{"formula": "ZrNi₂", "sg": "Cmcm, No. 63", "xc": "r²SCAN", "electrons per atom (filled shells, Zr 4d)": 3.2, "band centre from the Fermi level (filled shells, Zr 4d) [eV]": -2.59, "electrons per atom (filled shells, Ni 3d)": 8.8, "band centre from the Fermi level (filled shells, Ni 3d) [eV]": -2.21}
{"formula": "Ba2AcNpS6", "sg": "P21/c", "xc": "r2SCAN+rVV10", "electrons per atom (filled shells, Ba 5p)": 6.0, "band centre from the valence band top (filled shells, Ba 5p) [eV]": -12.25, "electrons per atom (filled shells, Ac 6d)": 1.9, "electrons per atom (filled shells, Ac 5f)": 0.5, "band centre from the valence band top (filled shells, Ac 5f) [eV]": -2.26, "electrons per atom (filled shells, Np 6d)": 2.6}
{"formula": "LaIr2Ge", "sg": "I41/amd", "xc": "r²SCAN", "electrons per atom (filled shells, La 5d)": 2.1, "band centre from the Fermi level (filled shells, La 5d) [eV]": -2.90, "electrons per atom (filled shells, La 4f)": 0.2, "band centre from the Fermi level (filled shells, La 4f) [eV]": -2.00, "electrons per atom (filled shells, Ir 5d)": 8.0, "band centre from the Fermi level (filled shells, Ir 5d) [eV]": -2.85}
{"formula": "La₅Si₂Bi₂", "sg": "Cmce, No. 64", "xc": "r2SCAN+rVV10", "electrons per atom (filled shells, Bi 6s)": 1.6, "band centre from the Fermi level (filled shells, Bi 6s) [eV]": -10.73, "electrons per atom (filled shells, Bi 6p)": 3.6, "band centre from the Fermi level (filled shells, Bi 6p) [eV]": -2.27}
{"formula": "SiCl₂ (silicon dichloride)", "sg": "Pnma, No. 62", "xc": "r2SCAN+rVV10", "electrons per atom (filled shells, Si 3p)": 2.3, "electrons per atom (filled shells, Cl 3p)": 5.3, "band centre from the valence band top (filled shells, Cl 3p) [eV]": -3.43}
{"formula": "Y₃MgFe₈", "sg": "R3m, No. 160", "xc": "r²SCAN", "electrons per atom (filled shells, Y 4d)": 2.5, "band centre from the Fermi level (filled shells, Y 4d) [eV]": -1.91, "electrons per atom (filled shells, Fe 3d)": 6.8, "band centre from the Fermi level (filled shells, Fe 3d) [eV]": -2.18}
{"formula": "C₁₆H₁₄CuO₆", "sg": "P2₁/c, No. 14", "xc": "r2SCAN+rVV10", "electrons per atom (filled shells, Cu 3d)": 9.2, "band centre from the valence band top (filled shells, Cu 3d) [eV]": -2.12, "electrons per atom (filled shells, H 1s)": 0.6, "band centre from the valence band top (filled shells, H 1s) [eV]": -5.75, "electrons per atom (filled shells, C 2p)": 2.7, "band centre from the valence band top (filled shells, C 2p) [eV]": -4.76}
{"formula": "Y₃O₃S", "sg": "R3̄, No. 148", "xc": "r²SCAN", "electrons per atom (filled shells, Y 4d)": 1.3, "band centre from the valence band top (filled shells, Y 4d) [eV]": -4.85, "electrons per atom (filled shells, O 2p)": 4.9, "band centre from the valence band top (filled shells, O 2p) [eV]": -5.12, "electrons per atom (filled shells, S 3p)": 4.8, "band centre from the valence band top (filled shells, S 3p) [eV]": -4.07}
{"formula": "K₂PaNpS₄", "sg": "P2/m, No. 10", "xc": "r2SCAN+rVV10", "electrons per atom (filled shells, Np 5f)": 4.2, "band centre from the Fermi level (filled shells, Np 5f) [eV]": -1.20, "electrons per atom (filled shells, S 3p)": 4.7, "band centre from the Fermi level (filled shells, S 3p) [eV]": -4.07}
{"formula": "Sr₂InSn₅", "sg": "Immm, No. 71", "xc": "r²SCAN", "electrons per atom (filled shells, In 5s)": 1.3, "band centre from the Fermi level (filled shells, In 5s) [eV]": -5.27, "electrons per atom (filled shells, In 5p)": 2.1, "band centre from the Fermi level (filled shells, In 5p) [eV]": -3.03, "electrons per atom (filled shells, Sn 5s)": 1.6, "band centre from the Fermi level (filled shells, Sn 5s) [eV]": -7.03}
{"formula": "La5Sn2NTe", "sg": "P4/mmm", "xc": "r2SCAN+rVV10", "electrons per atom (filled shells, Sn 5p)": 3.0, "band centre from the Fermi level (filled shells, Sn 5p) [eV]": -1.60, "electrons per atom (filled shells, N 2p)": 3.8, "band centre from the Fermi level (filled shells, N 2p) [eV]": -3.15, "electrons per atom (filled shells, Te 5s)": 1.6, "band centre from the Fermi level (filled shells, Te 5s) [eV]": -11.94}
{"formula": "YZr₂F₁₁", "sg": "Ibam, No. 72", "xc": "r²SCAN", "electrons per atom (filled shells, Y 4d)": 0.9, "band centre from the valence band top (filled shells, Y 4d) [eV]": -2.39, "electrons per atom (filled shells, Zr 4d)": 1.4, "band centre from the valence band top (filled shells, Zr 4d) [eV]": -2.93, "electrons per atom (filled shells, F 2p)": 5.6, "band centre from the valence band top (filled shells, F 2p) [eV]": -1.58}